Within HSE06, Co2HfSi2 [I4/mmm] (remark: without LO-TO splitting) is found to have a maximum zone-center phonon frequency (no LO-TO splitting) of 534 1/cm.